First-principles data

- Al8MgNi4 (I4/mmm, no. 139): G0W0 from r2SCAN G0W0 electron lifetime at 2 eV 13.4 fs, λ_IMFP of electrons at an energy of 2 eV (G0W0) 7.9 nm, λ_IMFP of electrons at an energy of 5 eV (G0W0) 2.2 nm, G0W0 quasiparticle lifetime of holes 2 eV below the Fermi level 7.8 fs, hole λ_inel (2 eV, G₀W₀) 1.4 nm
- Dy2FeCo3 (R-3m): r2SCAN atomic volume 15.4 Å^3/atom
- Ta2Se2S (P21/m): r2SCAN magnetization M 0.00 μ_B/atom
- Cu2CdGeSe2S2 (C2): HSE06 calculated electronic band gap 1.20 eV
- ordered Hg0.5Cd0.5Te (R3m, no. 160), (11-20) facet: r2SCAN ionization potential 5.27 eV
- BaCuF7In (C2/c, no. 15): r2SCAN (remark: the magnetic order is undecided) magnetization M 0.10 μ_B/atom
- sarcopside-type Fe3O8P2: r2SCAN+U (remark: the magnetic order is undecided) largest atom-resolved magnetic moment 3.49 μB, saturation magnetisation μ_0M_s 0.31 T, energy of the lowest non-ferromagnetic order relative to the ferromagnetic state -9 meV per magnetic atom
- Br3Li6N (P2_1/c, no. 14): HSE06 calculated electronic band gap 3.48 eV
- Au5Ca4Ge3 (Cm, no. 8): r2SCAN+rVV10 atomic volume 21.0 Å^3/atom
- CaCu3O12Pt4 (Im-3, no. 204): r2SCAN largest atom-resolved magnetic moment 0.61 μB, saturation magnetisation μ_0M_s 0.00 T, energy of the lowest non-ferromagnetic order relative to the ferromagnetic state -8 meV per magnetic atom
- HgMgS4Zn2 (I-42m, no. 121): HSE06 magnetization M 0.00 μ_B/atom
- Nb3O6Ti (R-3, no. 148): r2SCAN+U+rVV10 calculated electronic band gap 0.76 eV
- defect chalcopyrite HgGa2Se4 (I-4): PBEsol, with the gap widened to HSE06's ion-clamped dielectric constant (E_g increased to the HSE06 value) 7.3, ε_static (E_g widened to the HSE06 value) 12.1
- O7Pb2Y2 (Fd-3m, no. 227): Boltzmann equation in r2SCAN Wigner coherence term as a fraction of the total lattice thermal conductivity at room temperature (r2SCAN, Boltzmann transport) 11.00 %, ratio of κ_L in the most conductive direction to that in the least conductive at room temperature (Boltzmann transport, r²SCAN) 1.00, κ_lat along the lowest-conductivity axis (T = 300 K, BTE, r²SCAN) 4.62 W m-1 K-1, mean relative phonon linewidth at room temperature (r2SCAN) 4.2 %, r²SCAN-calculated mean κ_ph at room temperature 4.62 W m-1 K-1
- CrVO4-type FeO4P: r2SCAN+U magnetization M 0.00 μ_B/atom
- marcasite LiO2: derived from displacements and Berry phases for the dielectric response (r2SCAN) lowest polar phonon frequency 251 cm^-1
- O7Sc2Ti2 (Fd-3m, no. 227): r2SCAN (remark: without LO-TO splitting) highest-frequency Γ mode without LO–TO splitting 837 cm^-1
- AlB2InO6 (R-3, no. 148): a learned potential, quasi-harmonic to first order, on a structure that the potential relaxed and DFT didn't average linear thermal expansion coefficient at room temperature (machine-learning potential) 4.7 ×10⁻⁶ K⁻¹, average linear CTE (300–1000 K, MLIP) 6.3 ×10⁻⁶ K⁻¹, average Grüneisen parameter at room temperature from a machine-learning potential 1.04, (∂P/∂T)_V at room temperature from a machine-learned interatomic potential 2.80 MPa/K, linear thermal expansion coefficient along the a axis at room temperature from a machine-learning potential 2.7 ×10⁻⁶ K⁻¹, b-axis CTE at room temperature (ML potential) 2.7 ×10⁻⁶ K⁻¹
- BaBiPt2Sn (P2_1/m, no. 11): r2SCAN average interband ε_2 from 800 to 2500 nm 35.3, mean absorption cross section per unit volume of a small sphere in water at wavelengths from 700 to 1350 nm 5.6 μm² per μm³, mean absorption cross section per unit volume of a small sphere in water at wavelengths from 400 to 700 nm 22.7 μm² per μm³
- Mg3O6Te (R-3, no. 148), temperature: 300: Boltzmann equation in PET-MAD, on a structure that the potential relaxed and DFT didn't MLIP-BTE ⟨κ_lat⟩ at room temperature 7.75 W m-1 K-1, lattice thermal conductivity along the most conductive direction at room temperature from the Boltzmann transport equation with a machine-learned potential 8.04 W m-1 K-1, smallest eigenvalue of κ_lat (ML potential, phonon BTE, T = 300 K) 7.17 W m-1 K-1, ratio of maximum to minimum directional lattice thermal conductivity at room temperature from the Boltzmann transport equation with a machine learning interatomic potential 1.12, κ_L,avg (300 K, isotopically pure, BTE, MLIP) 7.84 W m-1 K-1, mean frequency-normalised phonon linewidth at room temperature from MLIP-based Boltzmann transport 1.70 %
- Gd3InO6 (Ia-3, no. 206): r2SCAN+rVV10 formation enthalpy -3.27 eV per atom
- AgAl5Se8 (P-42m, no. 111): r2SCAN ion-clamped dielectric constant (r²SCAN) 5.52
- B2BaS4 (Cc, no. 9): r2SCANh electronic part of the relative permittivity (ε_el) 4.40, frequency of the softest optical mode at the Brillouin-zone center 63 cm^-1, maximum zone-center phonon frequency with LO-TO splitting 928 cm^-1
- InK2NaSb2 (Cmce, no. 64): r2SCAN+rVV10 shear modulus of elasticity 13 GPa, elastic modulus 34 GPa
- ThOTe (P4/nmm), (001) surface: r2SCAN+rVV10 ionization potential 5.71 eV
- CFe6Zn2 (P4/mmm, no. 123): r2SCAN+DMFT at 600 K with a fixed double counting, paramagnetic, with an assumed rate for phonons ρ(T = 600 K) calculated within DMFT 117 μΩ·cm, S (DMFT, 600 K) 0.0 μV/K
- Zr8C4O3 (R-3m): linear response in r2SCAN electron-phonon coupling constant λ (r2SCAN) 0.39
- cubic HfO2 (Fm-3m): r2SCAN+rVV10 incompressibility 276 GPa [experiment: HfO2 (PbCl2 type, Pnma): bulk modulus 340 GPa]
- C2TaZr2 (P-3m1, no. 164): r2SCAN formation enthalpy -0.76 eV per atom
- Ge2Mn (I4/mcm, no. 140): r2SCAN+DMFT at 600 K with a fixed double counting, paramagnetic, from the conductivity under 0.5 eV DMFT plasma energy from the partial conductivity sum rule with a cutoff of 0.5 eV 4.09 eV
- Ba2PdSn6 (P-3m1, no. 164): r2SCAN incompressibility 34 GPa
- BiCl6Er (Amm2, no. 38): r2SCAN+rVV10 (remark: 4f moments left out) magnetization M 0.00 μ_B/atom